| crystal | case | theory | remark | result |
|---|---|---|---|---|
| amorphous InGaZnO4 of low density (4.75 g/cm³) | hydroxyl's O at interstitial H (charge +1) | LAK with a full core hole on r2SCAN geometries | such values missed their lab check; a learned potential made the glass; some sites include a lasting rearrangement of the glass | normalized first moment of the O K-edge XAS (528 to 548 eV, 1 eV broadening, aligned to the measured ZnO peak), averaged across the 3 sites with bonds to 2 In and 1 Zn 538.81 eV; normalized first moment of the O K-edge XAS (528 to 548 eV, 1 eV broadening, aligned to the measured ZnO peak), averaged across the 6 sites with bonds to 1 In and 2 Zn 539.25 eV; avg. O K-edge XAS ΔE_onset (16 sites, ref. same atom without defect) 1.92 eV; O K-edge absorption onset shift relative to the same atom without the defect, minimum over 16 sites 0.97 eV; O K-edge XANES onset shift vs. the same atom without the defect (max of 16 sites) 2.58 eV; site-to-site variation in the shift of the oxygen K-edge onset (1σ, 16 sites) 0.48 eV |
| H/Ru(0001) (1 ML, fcc hollow) | N atom (in C10H31N5Ta, which has no bond to the surface; bonded to 2 C and Ta; N-C 1.44 to 1.45 Å, N-Ta 2.02 Å) of reacted Ta(NMe2)5 (turned into C10H31N5Ta (with H from the slab, with no bond to the surface)), coverage 0.99 per nm² | r2SCAN ΔSCF on r2SCAN+rVV10 geometries | its lab check passed, but had no case like this; other products may be lower; the hole is probably overscreened in this small cell; a charge-transfer final state, so the main line may lie higher | N 1s binding energy (referenced to the Fermi level, calibrated to one measured line) 399.50 eV |
| Sn segregated at the fcc Rh Σ5 (310)[001] symmetric tilt GB | 1.09 solute atoms per nm² | RPBE | the same calculation in r2SCAN missed its lab check | ΔE_seg of the lowest-energy segregation site vs. the most stable bulk Rh site (negative = favourable) -0.53 eV |
| Si30B8O72 glass (a borosilicate with cation ratio B:Si = 4:15) | reaction B-O + HF → B-F + H-O of one molecule with one B-O bond, lowest found in a search over such bonds | rev-vdW-DF2 on r2SCAN+rVV10 geometries | the same calculation in r2SCAN+rVV10 missed its lab check on reaction energies; the glass is a bond-switching model | Δ_rE relative to the infinitely separated molecule and glass, negative if exoergic -0.93 eV |
| addition WOF4(g) + HI(g) → W(OH)F4I(g) | - | ωB97X-D3(BJ) | - | W Hirshfeld charge (first reactant) 1.01 e; bond distance d(H–I) (reactant 2, reacting bond) 1.61 Å; Mayer bond order (MBO) of the reactive H–I bond in the second reactant 0.99 |
| diamond cubic Si | N interstitial (N_i) | DFT-HSE06 | a lower state may be missing; this method missed its lab check on levels | ZPL energy for electron capture by the +1 charge state 0.64 eV |
| amorphous indium gallium zinc oxide with an atomic ratio of In:Ga:Zn = 3:1:2 | O atom (neighbours Ga at 1.87 Å (which has 4 O), In at 2.17 Å (5 O), In at 2.17 Å (5 O); 2.91 Å from the defect) at an O vacancy (charge +2; the missing O was bonded to 1 In, 1 Ga and 2 Zn; nearest metals Zn at 2.3 Å, In at 2.7 Å, Zn at 2.7 Å, Ga at 2.9 Å and Ga at 3.3 Å), 1 eV broadening, energy scale calibrated to ZnO's measured peak | LAK with a full core hole on r2SCAN geometries | such values missed their lab check; a learned potential made the glass | oxygen K-edge photoabsorption onset (defined by σ reaching 0.25 Mb) 531.61 eV; O K-edge XAS centroid (528–548 eV) 538.22 eV; oxygen K-edge absorption peak energy (1st of 2 peaks) 534.0 eV; O K-edge NEXAFS peak energy (2nd peak out of 2) 537.8 eV |
| F-43m SiGe host with gallium incorporated at 3.12% of the germanium lattice positions (7.3×10²⁰ cm⁻³) | ordered alloy, periodic array of neutral dopants, at the undoped r2SCAN lattice, no spin-orbit coupling | TASK on r2SCAN geometries | not checked against measurements | M_rms·V_cell for dopant scattering of holes (q = 0.57 Å⁻¹, states 0.34 eV from E_v) 64 eV Å³ |